DFT results

r2SCAN+rVV10 gives the reaction [C4H9O3P]H* + HfCl4 → [C4H9O3P]HfCl3* + HCl at a full inhibitor layer of butylphosphonic acid (bound by BuPO3H2 + OH* → PC4H10O3* + H2O; 3.4 per nm²) on amorphous SiO2 with 4.1 OH per nm² (1.45 nm² cell) (remark: an unconfirmed saddle; one patch of a glass that a learned potential made; the slab has a lower form) a H–Cl distance between the reacting atoms in the transition state of 1.43 Å, a Hf–O distance between the reacting atoms in the transition state of 2.22 Å, an O–H distance between the reacting atoms in the transition state of 1.37 Å and a Hf–Cl distance between the reacting atoms in the transition state of 2.72 Å.